hybrid DFT (HSE06) gives neutral antisite S on the Pb sublattice (site 1 of 4) in Pb4Sn3S5Se2 in #8 (42-atom cell) a calculated HOMO-LUMO energy gap ΔE_HL of 0.000 eV.
PET-MAD-S 1.6 (machine-learned potential) gives Sn-site Pb in SnZrNb2S8 in #156 (1 in 4) (remark: doubtful: it includes the strain energy of another functional's geometry) a ΔE_sub of 1.4 eV.
r2SCAN+SOC predicts that a neutral vacancy on the Zn sublattice in AuCu5Zn2 in #55 (32-atom cell) has an electronic DOS in a window of about ±0.4 eV centered on the Fermi energy of 0.286 states/eV per atom.
HISS predicts that neutral antisite Pt on the Ru sublattice in Ru2CoPtAl4 in #65 (32-atom cell) has an electronic DOS in a window of about ±0.4 eV centered on the Fermi energy of 0.180 states/eV per atom, a spin polarization ratio near the Fermi energy of 7.12 %, a total magnetic moment per cell of 3.672 Bohr magnetons and a maximum local spin moment of 1.545 Bohr magnetons.
r2SCAN+D3(BJ)-ATM gives Al-site W in CuAl2O4 spinel (1 in 16) an electronic DOS in a window of about ±0.4 eV centered on the Fermi energy of 0.246 states/eV per atom, a spin polarization ratio near the Fermi energy of -97.33 %, a total magnetic moment per cell of 5 Bohr magnetons and a maximum local spin moment of 0.502 Bohr magnetons.
DFT-PBEsol gives RbK2SnSb3 in Cm a volume per atom of 38 Å^3/atom.
optB86b-vdW+SOC gives Mn2Fe4MgZnN2 in #139 a magnetic moment of 1.3 μB per atom.
DFT-PBEsol predicts that the (0001) surface of SrAg2S2 in #164 (13.8 Å film) has a specific surface energy of 0.4 J/m².
DFT (r2SCAN) gives Ni-site Mn in D011 NiAl3 (1 in 8) a lattice parameter a of 6.673 angstrom, a lattice parameter b of 7.296 angstrom, a c of 4.724 angstrom, a mean dopant–neighbour distance over the 9 closest atoms of 2.454 angstrom and a change in average atomic volume of 0.384 %.
TASK predicts that Cu-site Zn in RhCuSe4 in #10 (1 in 4) has an electronic DOS in a window of about ±0.4 eV centered on the Fermi energy of 0.253 states/eV per atom.
mBEEF predicts that Ti2FeIr2PdAl2 in P-4m2 has an electronic DOS in a window of about ±0.4 eV centered on the Fermi energy of 0.426 states/eV per atom, a spin polarization ratio near the Fermi energy of 31.10 % and a maximum local spin moment of 1.278 Bohr magnetons.
vdW-DF3-opt1 gives a neutral vacancy on the As sublattice in In4PAsSb2 in #121 (32-atom cell, from the pure elements) (remark: doubtful: it includes the strain energy of another functional's geometry) an E_form of 2.1 eV.
N12 predicts that Cd-site Bi in Cd2HgO3 in #166 (1 in 8) has a calculated largest gap near E_F of 0.642 eV and a calculated HOMO-LUMO energy gap ΔE_HL of 0.000 eV.
HISS predicts that the (10-10) surface of MgZn5Se4Te2 in #157 (12.4 Å film) has a conduction band minimum below the vacuum level of 3.3 eV.
DFT (r2SCAN) gives the (001) surface of CsTlF2 in #12 (5.4 Å film) a calculated bandgap energy of 4.2 eV.
DFT (r2SCAN) predicts that TiRhPtPd in #2 has a calculated bandgap energy of 0.0 eV.
DFT (r2SCAN) predicts that the (010) surface of WSb2S in #12 (7.9 Å film) has a work function Φ of 4.4 eV.
hybrid DFT (HSE06) gives SrMgCu10 in #47 an electronic DOS in a window of about ±0.4 eV centered on the Fermi energy of 0.278 states/eV per atom.
DFT (r2SCAN) predicts that BaSr3Zn2 in P4mm has a lattice parameter a of 3.997 angstrom, a c of 14.60 angstrom, a density of 3.780 g/cc, an average nearest-neighbour interatomic distance of 3.385 angstrom and a smallest interatomic separation of 3.348 angstrom.
DFT-PBEsol predicts that neutral interstitial O in LaTaN2O in #57 (40-atom cell, from the pure elements) has an E_form of -0.4 eV.
DFT-PBEsol predicts that the (100) surface of Pt6Ni2Al in #12 (8.1 Å film) has an electronic DOS in a window of about ±0.2 eV centered on the Fermi energy of 1.429 states/eV per atom, a spin polarization ratio near the Fermi energy of -29.29 % and a maximum local spin moment of 0.700 Bohr magnetons.
DFT (r2SCAN) gives ScZnVO4 in #74 a lattice parameter a of 5.876 angstrom, a lattice parameter b of 6.151 angstrom and a c of 8.625 angstrom.
DFT (LDA) predicts that the (101) surface of Ni2TlSe2 in #139 (11.0 Å film) has a work function Φ of 4.9 eV.
DFT-PBEsol predicts that Cu substituting for Ag in Au3Ag in Cmmm (1 in 8) has an electronic DOS in a window of about ±0.4 eV centered on the Fermi energy of 0.273 states/eV per atom.
DFT-PBEsol gives the (010) surface of Y2CuAl3 in Cm (11.1 Å film) (remark: doubtful) an electronic DOS in a window of about ±0.2 eV centered on the Fermi energy of 0.727 states/eV per atom.
DFT-PBEsol predicts that Pt substituting for Y in CrB-type YSi in Cmcm (6.25% Pt) has an electronic DOS in a window of about ±0.4 eV centered on the Fermi energy of 0.530 states/eV per atom.
SevenNet-0 (machine-learned potential) predicts that the (001) surface of Fe3Pt4Ni2 in #12 (7.6 Å film) has a specific surface energy of 2.2 J/m².
hybrid DFT (HSE06) predicts that TiPtSi in #62 has a calculated HOMO-LUMO energy gap ΔE_HL of 0.000 eV.
optB88-vdW predicts that Mg3Ga2SnO8 in Cm has a calculated largest gap near E_F of 2.516 eV and a calculated HOMO-LUMO energy gap ΔE_HL of 2.516 eV.
TM predicts that Fe-site Sn in FeIr3 in #221 (1 in 8) (remark: doubtful) has an electronic DOS in a window of about ±0.4 eV centered on the Fermi energy of 1.021 states/eV per atom, a total magnetic moment per cell of 21.57 Bohr magnetons and a maximum local spin moment of 2.783 Bohr magnetons.
DFT (r2SCAN) gives CdBeZnHgTe4 in #82 a bulk modulus B of 47 GPa.
DFT (r2SCAN) gives MgZr3Ir2NiGa2 in #38 a calculated bandgap energy of 0.0 eV.